DFT results

the aqueous cleavage of the Si-N bond of Si(NH2)3-N(SiH3)2 (a cluster model of silicon nitride) by HF with HCl, 3 further explicit waters, etchant at 1 mol/L, its parts already together, associative path by B3LYP-D4/C-PCM (remark: this method missed its lab check; probably overstates the barrier, as another protonated group would leave first; ωB97M-V's Si-N barriers are far below those from measured etch rates) → ΔG(lower → upper point) at T = 25 °C using the barrier-determining pair from ωB97M-V 79.1 kJ mol⁻¹
aqueous oxidation of the Si-Si bond of Si(SiH3)(NH2)(OH)-SiH3 (a cluster model of silicon with nitrogen) by HO2⁻, 3 more waters included explicitly, 1 mol dm⁻³ etchant, oxidation proceeds stepwise by B3LYP-D4/C-PCM (remark: this method missed its lab check) → ΔG(lower → upper point) at T = 25 °C using the barrier-determining pair from ωB97M-V 42.6 kJ mol⁻¹
Si nitride Si-N bond cleavage by HF + H3O⁺ (Si(OH)3-NHSiH3 cluster, water as solvent), 3 additional explicit water molecules, 1 M preassociated etchant, associative pathway by B3LYP-D4/C-PCM (remark: this method missed its lab check; ωB97M-V's Si-N barriers are far below those from measured etch rates) → ΔG(lower → upper point) at T = 25 °C using the barrier-determining pair from ωB97M-V 30.6 kJ mol⁻¹
the aqueous oxidation of the Ge-Si bond of GeH(SiH3)F-SiH3 (a cluster model of SiGe) by H2O2, 3 further explicit waters, etchant at 1 mol/L, multistep oxidation by B3LYP-D4/C-PCM (remark: this method missed its lab check; ωB97M-V's barriers for Ge and SiGe are far above those from measured etch rates) → ΔG(lower → upper point) at T = 25 °C using the barrier-determining pair from ωB97M-V 98.2 kJ mol⁻¹